DFT results

| crystal | symmetry | case | functional | theoretical height of the onset of absorption above the band gap [eV] | refractive index at 589 nm | birefringence at 589 nm |
|---|---|---|---|---|---|---|
| Cs2Se2O7 | P1 | gap: HSE06, wavelength: 589, thickness: 500 | an independent-particle absorption spectrum (r2SCAN, shifted to HSE06's gap) | 0.68 | 1.63 | 0.016 |
| MnF3 | C2/c | gap: HSE06, wavelength: 589, thickness: 500 | an independent-particle absorption spectrum (r2SCAN+U, shifted to HSE06's gap) | 0.01 | 1.88 | 0.240 |
| Rb5GeO3(NH)(NH2) | P-1 | gap: HSE06, wavelength: 589, thickness: 500 | an independent-particle absorption spectrum (r2SCAN, shifted to HSE06's gap) | 0.52 | 1.69 | 0.046 |
| Cs5GeO3(NH)(NH2) | P1 | gap: HSE06, wavelength: 589, thickness: 500 | an independent-particle absorption spectrum (r2SCAN, shifted to HSE06's gap) | 0.75 | 1.82 | 0.048 |
| Tl2Ge2S5 | C2/c | gap: HSE06, wavelength: 589, thickness: 500 | an independent-particle absorption spectrum (r2SCAN, shifted to HSE06's gap) | 0.20 | 2.56 | 0.007 |